First-principles data

According to r²SCAN+rVV10 with HSE06 band edges, I4/mcm CuAl2(101) on P3121 GeO2(10-11) (remark: this method failed a lab check: a barrier's change between two metals on one substrate) has an electron barrier of 0.507 eV and a hole barrier of 4.93 eV. According to r²SCAN with HSE06 band edges, the TaC/BP(110) contact (remark: this method failed a lab check: a barrier's change between two contacts on one III–V crystal; this method failed a lab check: a barrier's change between two nitrides or other such compounds on Si or Ge) has an electron barrier of 0.820 eV and a hole barrier of 1.13 eV. At the r²SCAN+rVV10 with HSE06 band edges level, P-43m Cu3VS4(110) with a P4/mmm CoPt(100) overlayer (remark: this method failed a lab check: a barrier's change between two metals on one substrate) shows an electron barrier of 0.886 eV and a hole barrier of 1.12 eV. According to r²SCAN+rVV10 with HSE06 band edges, Fm-3m Ca(111) on 4H SiC(10-10) (remark: this method failed a lab check: a barrier's change between two metals on one substrate) has an electron barrier of 2.07 eV and a hole barrier of 1.07 eV. According to r²SCAN+rVV10 with HSE06 band edges, I4/mmm Ba2ZnN2(001) with a Pnnm NiSb2(101) overlayer (remark: this method failed a lab check: a barrier's change between two metals on one substrate) has an electron barrier of 0.959 eV and a hole barrier of 0.225 eV. At the r²SCAN+rVV10 with HSE06 band edges level, Cmce BaB2Se6(001) with a Fm-3m Pb(100) overlayer (remark: this method failed a lab check: a barrier's change between two metals on one substrate) shows an electron barrier of 0.643 eV and a hole barrier of 1.95 eV. At the r²SCAN+rVV10 with HSE06 band edges level, P2_1/c Sr2B2O5(100) with a R-3m B13C2(01-12) overlayer (remark: this method failed a lab check: a barrier's change between two metals on one substrate) shows an electron barrier of 2.12 eV and a hole barrier of 4.05 eV. According to r²SCAN with HSE06 band edges, Sr on GaAs(001) (remark: this method failed a lab check: a barrier's change between two contacts on one III–V crystal; this method failed a lab check: a barrier's change between two nitrides or other such compounds on Si or Ge) has an electron barrier of 0.817 eV and a hole barrier of 0.409 eV. At the r²SCAN+rVV10 with HSE06 band edges level, Pnma SrY2O4(001) with a Fm-3m Cu(110) overlayer (remark: this method failed a lab check: a barrier's change between two metals on one substrate) shows an electron barrier of 1.86 eV and a hole barrier of 3.45 eV. At the r²SCAN+rVV10 with HSE06 band edges level, I-4 Cu2ZnGeTe4(100) with a Fm-3m Ag(100) overlayer, fit 3 (remark: this method failed a lab check: a barrier's change between two metals on one substrate) shows an electron barrier of 0.236 eV and a hole barrier of 0.153 eV. At the r²SCAN+rVV10 with HSE06 band edges level, P6_3mc ZnS(0001)A [4H polytype] with a Fm-3m Ag(111) overlayer (remark: this method failed a lab check: a barrier's change between two metals on one substrate) shows an electron barrier of 1.54 eV and a hole barrier of 1.90 eV. When Ag on ZnS is measured, the Schottky barrier for electrons is 1.65 eV (300 K). According to r²SCAN with HSE06 band edges, the Tm/CdS(0001) contact (remark: this method failed a lab check: a barrier's change between two contacts on one III–V crystal; this method failed a lab check: a barrier's change between two nitrides or other such compounds on Si or Ge; 4f levels left out) has an electron barrier of 0.132 eV and a hole barrier of 2.03 eV.